Formula, Space group, Case, Method, Remark, Result
ZnMgO2, No. 160, "neutral vacancy on the O sublattice (V_O) (next to 3 Mg and 1 Zn), 28-site supercell, all Δμ = 0 relative to the elemental phases", LAK, doubtful: it includes the strain energy of another functional's geometry, formation energy 6.00 eV
Co3Ir2, No. 71, -, PET-OMat-S (machine-learned potential), -, V/N 12.5 Å3/atom
AlInAsSb, No. 160, "(11-20) surface, film 4.3 angstroms in thickness", optB88-vdW, -, ionization potential 5.33 eV
ThPt2Si2, P4/nmm, "(100) surface, 8.5 Å film", r²SCAN, -, nearest-neighbor distance averaged over all atoms 2.545 Å; extent of the slab's atomic coordinates along the surface normal 6.660 Å; min. internuclear distance 2.381 Å
Cu4OS, No. 215, -, PBEsol, -, formation enthalpy -0.23 eV atom⁻¹
Ti2WNbO8, No. 71, "(001) surface, film 3.4 angstroms in thickness", PBEsol, -, calculated energy band gap 0.00 eV
Al5GaSb6, Cm, "(010) surface, 6.6 Å film", PBE+D3(BJ), -, CBM depth below vacuum 4.57 eV
Ti2PbCaO6, No. 25, -, PBEsol, doubtful, c lattice constant 4.390 Å
SnSi5, No. 156, "(11-20) surface, slab thickness 7.9 Å, H-passivated", revPBE, -, ionization potential 4.62 eV
CdSbS2Br, No. 12, "(010) surface, film 5.9 angstroms in thickness", PBEsol, -, nearest-neighbor distance averaged over all atoms 2.549 Å; extent of the slab's atomic coordinates along the surface normal 4.056 Å; min. internuclear distance 2.353 Å
MnP-type NiSi, No. 62, "substitutional Ge on the Si site (Ge_Si), 12.5% Ge doping", PBEsol, -, lattice constant a 5.156 Å; b-axis length 3.341 Å; c lattice constant 5.566 Å; average bond length at the dopant site (8 nearest neighbors) 2.462 Å; atomic volume change ΔΩ/Ω0 1.440 %
Ge3Si, P3m1, "(11-20) surface, 8.0 Å film, hydrogen-capped", HSE06, -, calculated energy band gap 2.06 eV
SiGeO4, No. 186, -, rigid-ion Morse (force field), doubtful: the cell and its end members may not have kept one structure, enthalpy of mixing ΔH_mix from the P63/mmc end members SiO2 and GeO2 6.310 meV atom⁻¹
ZrTiCl8, P2, -, LDA, -, formation enthalpy -1.95 eV atom⁻¹
GaAuGeTeSe3, No. 1, -, PBE, -, formation enthalpy -0.28 eV atom⁻¹
In2Te2S, No. 8, -, LDA, -, density of states N(E) averaged over approximately EF ± 0.4 eV 0.119 states/eV per atom; enthalpy of mixing ΔH_mix from the Imm2 end members In2Te3 and In2S3 24.48 meV atom⁻¹